transition-state theory on ωB97M-V//r2SCAN+rVV10 run on aminated monoclinic HfO2(001), with 3.8 bridging NH2 and 3.8 bridging OH per nm², bis(ethylcyclopentadienyl)ruthenium adsorbed, 1.06 nm² cell, gas at 10 Pa (remark: not checked against measurements; crowded by its periodic images; the slab has a lower form) finished: log10 of the equilibrium fractional coverage by the intact molecule, ignoring reactions (250 °C) = -4.1
RPBE//r2SCAN+rVV10 run on pristine TiN(100), reaction RuCpEt(CO)2 → Ru(C5H5)(CO)2* + Et* (RuCpEt(CO)2 = dicarbonyl(cyclopentadienyl)(ethyl)ruthenium), 1.16 nm² cell (remark: not checked against measurements) finished: reaction energy (from the separated reactants to the adsorbed products, with the surface annealed) = -0.09 eV
r2SCAN+rVV10 run on a-SiO2 with an OH site density of 4.1 sites/nm², reaction O-H* + Mo(MeCp)(CO)2(NO) → O-Mo(CO)2(NO)* + MeCpH (Mo(MeCp)(CO)2(NO) = dicarbonyl(methylcyclopentadienyl)(nitrosyl)molybdenum) at a full inhibitor layer of acetic acid (bound by AcOH + OH* → C2H3O2* + H2O; 3.4 per nm²), 1.45 nm² cell (remark: one patch of a glass that a learned potential made; the slab has a lower form) finished: Bader charge of the reacting O atom at the transition state = -1.47 e, Bader charge of the reacting H atom at the transition state = 0.46 e, Bader charge of the reacting Mo atom at the transition state = 1.71 e, Bader charge of the reacting C atom at the transition state = -0.22 e
transition-state theory on r2SCAN+rVV10 run on bare tungsten(110), tricarbonyl(trimethylenemethane)ruthenium adsorbed on a full inhibitor layer of aniline (bound by aniline → C6H6N* + ½ H2; 2.7 per nm²), 1.48 nm² cell, gas at 10 Pa (remark: not checked against measurements; with estimated vibrations) finished: log10 of the equilibrium fractional coverage by the intact molecule, ignoring reactions (250 °C) = -7.5
rev-vdW-DF2//r2SCAN+rVV10 run on bare ruthenium(0001), reaction [C5H6O2]H* + CoCp2 → [C5H6O2]Co(C5H5)* + CpH (CoCp2 = bis(cyclopentadienyl)cobalt) at a full inhibitor layer of acetylacetone (enol) (bound by Hacac → C5H7O2* + ½ H2; 2.5 per nm²), 1.57 nm² cell (remark: not checked against measurements) finished: transition-state energy (relative to the separated reactants) = 1.25 eV, activation barrier (from the adsorbed state) = 2.15 eV, reaction energy (from the separated reactants to the adsorbed products) = 0.26 eV, reaction energy (from the separated reactants to the separated products) = 0.62 eV
rev-vdW-DF2//r2SCAN+rVV10 run on bare copper(100), reaction Ru(tmm)(CO)3 → Ru(tmm)(CO)2* + CO* (Ru(tmm)(CO)3 = tricarbonyl(trimethylenemethane)ruthenium) at a full inhibitor layer of butanethiol (bound by BuSH → C4H9S* + ½ H2; 5.9 per nm²), 1.01 nm² cell (remark: not checked against measurements; a product has no bond to the surface, and might desorb; a surface atom is drawn up, over an unknown barrier) finished: reaction energy (from the separated reactants to the adsorbed products) = 2.13 eV